compound	system	theory	remark	result
perovskite SrHfO3 with 4 Ca for Sr in 8 formula units	one quasi-random cell, stress-free, space group Pm, pseudocubic axes a ≤ b ≤ c	r2SCAN+rVV10	this method missed its lab check; the perovskite cell's tilts and polarity may come from its cation order	frequency of the a-polarised soft phonon 138 cm⁻¹; soft-mode frequency along the b axis 194 cm⁻¹; ω$_{soft}$ (E ∥ c) 194 cm⁻¹; fractional soft-mode contribution to ε$_{ion}$ along a 0.17; proportion of the ionic dielectric response along b arising from the soft phonon 0.19; c-axis soft-mode contribution normalized to the c-axis ionic dielectric constant 0.13
the aqueous cleavage of the Si-H bond of Si(SiH3)(SnH3)(OH)-H (a cluster model of SiGeSn) by F⁻	3 further explicit waters, etchant at 1 mol/L	r2SCAN-D4/SMD//B3LYP-D4	this method missed its lab check	G(reactant complex) − G(separated reactants) at 25 °C 15.2 kJ mol⁻¹; relative Gibbs energy of the post-reaction complex (25 °C, separated reactants as zero) -49.3 kJ mol⁻¹